bcc Ta (110) on orthorhombic PtSi (100) by r2SCAN+rVV10 → work of separation per unit area 4.18 J/m2, smallest cross-interface atomic separation 2.40 angstrom, CPD -0.150 eV
hexagonal YGa2 (0001) on hexagonal AlN (0001)A, fit 3 by r2SCAN+rVV10 → smallest cross-interface atomic separation 2.21 angstrom, interfacial dipole -1.49 eV
HfRu2PtIn2 (space group P4/mmm) by r2SCAN meta-GGA → magnetization M 0.00 μB per atom
Sr2Cd2SbAsF2 (space group R3m) by r2SCAN+rVV10 → average volume per atom 23.6 Å³/atom
TeO2 (101) (paratellurite structure)–Pt (111) interface by r2SCAN+rVV10 with HSE06 band edges → n-type barrier height 2.14 eV
hexagonal BN (0001)/hexagonal InGaO3 (0001) by r2SCAN+rVV10 with HSE06 band edges → ΔEv (BN relative to InGaO3) 2.74 eV, ΔEc (BN relative to InGaO3) 4.96 eV
triclinic HfZrO4 (001) [baddeleyite (001)] on cubic C (100) by r2SCAN+rVV10 → work of separation per unit area 2.71 J/m2, smallest cross-interface atomic separation 1.43 angstrom, interfacial dipole -1.52 eV
Hf3Nb2Al3N (space group P63/mcm) by r2SCAN meta-GGA → average volume per atom 16.7 Å³/atom